{"formula": "Ti₃N", "sg": "R3̄c, no. 167", "xc": "r²SCAN+rVV10", "elongation of the Wulff shape": 1.09, "equilibrium crystal shape (ECS) flatness": 1, "fractional area of the dominant set of symmetry-equivalent faces on the Wulff polyhedron [%]": 51, "mean specific surface energy of the Wulff polyhedron [J/m²]": 2.557, "E_f of a 5 nm nanoparticle [eV atom⁻¹]": -0.828, "Wulff shape sphericity Ψ": 0.96}